Simulation summary

Formula & Space group & Method & Energy of formation [eV per atom] & observed \\
\hline
Ge2N2Te & Cmc2_1 & r²SCAN & 0.00 & - \\
Zn3HfTi2N6 & P3m1 & PBEsol & -0.94 & - \\
La2Cu2O5 & C2/c & r²SCAN+U & -2.44 & - \\
LuHfNb3W3O20 & Cmm2 & r²SCAN+rVV10 & -2.75 & - \\
AuScO2 & R-3m & r²SCAN & -2.43 & - \\
Pd2S & Pn-3m & r²SCAN & 0.13 & - \\
B4O3N2 & P21/m & r²SCAN+rVV10 & -2.02 & - \\
Y4C3Br4 & P-1 & r²SCAN+D4 & -1.38 & - \\
Tl3TaSe2 & R3m & r²SCAN+rVV10 & -0.49 & - \\
Ca2Zr7O16 & P1 & r²SCAN & -3.65 & - \\
Ti7SiO16 & R32 & r²SCANh & -3.14 & - \\
Ca2GeN2 & P42/mbc & r²SCAN & -0.97 & - \\
V2O5 & P4/n & r²SCAN & -2.48 & V2O5 (orthorhombic, Pmmn): formation enthalpy -1551 kJ/mol (298 K) \\
Tl3Cu2V2O8 & P-1 & r²SCAN+U & -1.55 & - \\
Cu2CdSiTe4 & I-4 & r²SCAN & -0.22 & - \\
FeNbO4 (iron(III) niobate) & P-42_1m & r²SCAN+U & -2.45 & - \\